Calculated properties

hybrid DFT (HSE06) predicts that a (11-20) slab of HfPd₄Al₃ intermetallic (R-3m, #166) (8.8-Å-thick slab) has a work function φ of 4.47 eV.
PET-OMAD-S (machine-learned potential) gives Rh₂Ag₂Cu₁₀TaAl (Fmm2, #42) a cell volume per atom of 12.9 Å³/atom.